Computed values

Crystal & Space group & Method & net magnetic moment μ [μ_B/atom] \\
\hline
CuMoO4-III & P-1 & r2SCAN meta-GGA & 0.00 \\
K2CdGeTe4 & I-42m & r2SCAN+rVV10 & 0.00 \\
Ca7Ga3N2 & Cmmm & r2SCAN meta-GGA & 0.00 \\
Sr3Cu2Si3 & Amm2 & DFT (PBEsol) & 0.00 \\
BaFeF$_{4}$ & Cmc2$_{1}$, No. 36 & HSEsol & 0.00 \\
ZnPt$_{3}$O$_{6}$ & Cmmm, No. 65 & r2SCAN+rVV10 & 0.00 \\
ZnBeSe2 & I-42d & r2SCAN meta-GGA & 0.00 \\
Ca$_{4}$OF$_{6}$ & P4$_{2}$/nmc, No. 137 & r2SCAN meta-GGA & 0.00 \\
TlIn$_{5}$S$_{8}$ & Cm, No. 8 & r2SCAN+rVV10 & 0.00 \\
LiBe$_{4}$P$_{3}$ & R$\bar{3}$m, No. 166 & HSE06 hybrid DFT & 0.00 \\
ZnGaPS & R3m & HSE06 hybrid DFT & 0.00 \\
CaCu5-type YCu5 & P6/mmm & r2SCAN meta-GGA & 0.00 \\